Calculations on an As vacancy close to the interface between Al2O3 and the cation-terminated (001) surface of In0.5Ga0.5As (4.9 Å beneath interface 1 in In0.5Ga0.5As, upper cation-terminated (001) In0.5Ga0.5As–Al2O3 interface) with HISS (remark: one site in one model; shallow levels aren't counted; includes a wider rearrangement of the stack) yield an equilibrium defect charge state across the full band gap of In0.5Ga0.5As of 1 e.